{"formula": "ZrSiO4 glass", "case": "N_O", "xc": "HSE", "remark": "this method missed its lab check; a learned potential made the glass", "SD of vertical charge transition level from E_VBM across defect sites (q: 0 → +1) [eV]": 0.41, "SD of vertical charge transition level from E_VBM across defect sites (q: 0 → -1) [eV]": 0.51, "SD of vertical charge transition level from E_VBM across defect sites (q: -1 → 0) [eV]": 0.55}
{"formula": "Si–Al–O–N glass (31.9 at.% Si, 7.5 at.% Al, 31.5 at.% O and 29.1 at.% N)", "xc": "r²SCAN+rVV10", "remark": "a learned potential made the glass", "mean Born effective charge (BEC) on aluminum atoms [e]": 2.77, "mean Born effective charge (BEC) on nitrogen atoms [e]": -2.23, "mean Born effective charge (BEC) on oxygen atoms [e]": -1.89, "mean Born effective charge (BEC) on silicon atoms [e]": 3.24}
{"formula": "AsSbSe glass (atomic ratio As:Sb:Se = 29:24:47)", "xc": "r²SCAN+D3", "remark": "a learned potential made the glass", "ΔEf [eV/atom]": -0.071}
{"formula": "Si–Mg–O–N glass (30.4 at.% Si, 6.7 at.% Mg, 53.4 at.% O and 9.4 at.% N)", "xc": "r²SCAN+rVV10", "remark": "a learned potential made the glass; the cells have voids; this method failed its lab check; its conductivities tend to be low", "600 K thermal conductivity by the Allen-Feldman (AF) method [W/m·K]": 1.21}
{"formula": "GeSbSe glass (atomic ratio Ge:Sb:Se = 31:7:62)", "xc": "r²SCAN+rVV10", "remark": "a learned potential made the glass", "ε∞": 7.52, "zero-frequency dielectric constant": 12.2}
{"formula": "Ge2Te3 glass", "xc": "r²SCAN+rVV10", "remark": "a learned potential made the glass", "constant-volume specific heat (harmonic approximation, 500 K) [kJ/(kg K)]": 0.234, "constant-volume specific heat (harmonic approximation, 600 K) [kJ/(kg K)]": 0.234}
{"formula": "La2O3 glass", "case": "Be_La", "xc": "HSE", "remark": "this method failed its lab check; a learned potential made the glass", "site-to-site standard deviation of the ε(0/-1) transition level relative to the valence band maximum [eV]": 0.28}
{"formula": "Hf–Mg–Al–Ti–O glass (13.6 at.% Hf, 11.7 at.% Mg, 10.1 at.% Al, 3.5 at.% Ti and 61.1 at.% O)", "xc": "r²SCAN with HSE06's shift", "remark": "a learned potential made the glass", "calculated optical band gap Eg from the Tauc plot [eV]": 4.430, "n (λ = 633 nm)": 1.910}
{"formula": "amorphous Co89B5P6 alloy", "xc": "r²SCAN", "remark": "a learned potential made the glass; some cells are partly ordered", "constant-volume specific heat (harmonic approximation, 100 K) [kJ/(kg K)]": 0.235, "constant-volume specific heat (harmonic approximation, 150 K) [kJ/(kg K)]": 0.321, "constant-volume specific heat (harmonic approximation, 200 K) [kJ/(kg K)]": 0.368, "constant-volume specific heat (harmonic approximation, 250 K) [kJ/(kg K)]": 0.395, "constant-volume specific heat (harmonic approximation, 300 K) [kJ/(kg K)]": 0.411, "constant-volume specific heat (harmonic approximation, 400 K) [kJ/(kg K)]": 0.429}
{"formula": "La–Y–Al–O glass (21.6 at.% La, 9.6 at.% Y, 8.8 at.% Al and 60 at.% O)", "xc": "r²SCAN+rVV10", "remark": "a learned potential made the glass; this method failed its lab check; its conductivities tend to be low", "100 K thermal conductivity by the Allen-Feldman (AF) method [W/m·K]": 0.418, "150 K thermal conductivity by the Allen-Feldman (AF) method [W/m·K]": 0.558, "200 K thermal conductivity by the Allen-Feldman (AF) method [W/m·K]": 0.650, "250 K thermal conductivity by the Allen-Feldman (AF) method [W/m·K]": 0.711, "400 K thermal conductivity by the Allen-Feldman (AF) method [W/m·K]": 0.800, "500 K thermal conductivity by the Allen-Feldman (AF) method [W/m·K]": 0.825}
{"formula": "amorphous Ga39Sn32In29 oxide", "xc": "r²SCAN+rVV10", "remark": "a learned potential made the glass", "mean Born effective charge (BEC) on gallium atoms [e]": 3.03, "mean Born effective charge (BEC) on indium atoms [e]": 3.31, "mean Born effective charge (BEC) on oxygen atoms [e]": -2.06, "mean Born effective charge (BEC) on tin atoms [e]": 4.00}
{"formula": "amorphous Si52Al30Y18 oxide", "xc": "r²SCAN+rVV10", "remark": "a learned potential made the glass", "ε∞": 2.71, "zero-frequency dielectric constant": 7.80}